Computed values

Calculations on tetragonal BaNb$_7$O$_9$(001) on an orthorhombic RuAs$_2$(101) substrate with r²SCAN+rVV10 (remark: this method failed a lab check: work of separation) yield a work of separation of 1.20 J/m².